Computed values

With HSE06, we obtain for hexagonal AgC2GeMo4 (P-6m2) a frequency of the lowest Γ-point optical mode (negative values denote imaginary frequencies) of 66.81 cm^-1.
With PET-OMat-S (machine-learned potential), we obtain for monoclinic Bi3LiNa2S8Zr (C2/m) a frequency of the lowest Γ-point optical mode (negative values denote imaginary frequencies) of -62.05 cm^-1.
Calculations on cubic Ti3GaC (titanium gallium carbide) (Pm-3m) with PBEsol yield a frequency of the lowest Γ-point optical mode (negative values denote imaginary frequencies) of 166.1 cm^-1.
With rVV10, we obtain for triclinic C12H12N2Po2 (P-1) a frequency of the lowest Γ-point optical mode (negative values denote imaginary frequencies) of 43.40 cm^-1.
With PET-OMat-S (machine-learned potential), we obtain for tetragonal V-Cr-Cu compound V2CrCu (P4/mmm) a frequency of the lowest Γ-point optical mode (negative values denote imaginary frequencies) of 142.5 cm^-1.
Calculations on rhombohedral In5Ga2Sb7 (indium gallium antimonide) (R3m) with SG4 yield a frequency of the lowest Γ-point optical mode (negative values denote imaginary frequencies) of 18.95 cm^-1.
Calculations on MoCoGaC (P-6m2) with PBEsol yield a frequency of the lowest Γ-point optical mode (negative values denote imaginary frequencies) of 84.24 cm^-1.
Calculations on W2NbGe2 (P4/mbm) with SevenNet-l3i5 (machine-learned potential) yield a frequency of the lowest Γ-point optical mode (negative values denote imaginary frequencies) of 65.99 cm^-1.
With MACE-MPA-0 (machine-learned potential), we obtain for hexagonal La3NiAl3Ge2 (lanthanum nickel aluminum germanide) (P-62m) a frequency of the lowest Γ-point optical mode (negative values denote imaginary frequencies) of 69.90 cm^-1.
Calculations on orthorhombic RuPd4NiSi3 (ruthenium palladium nickel silicide) (Amm2) with MACE-MPA-0 (machine-learned potential) yield a frequency of the lowest Γ-point optical mode (negative values denote imaginary frequencies) of 71.94 cm^-1.
With PET-OMAD-S (machine-learned potential), we obtain for monoclinic C3Hf6N (C2) a frequency of the lowest Γ-point optical mode (negative values denote imaginary frequencies) of 99.62 cm^-1.
Calculations on orthorhombic Ni-Pd compound NiPd3 (Cmmm) with HSE06 yield a frequency of the lowest Γ-point optical mode (negative values denote imaginary frequencies) of 64.81 cm^-1.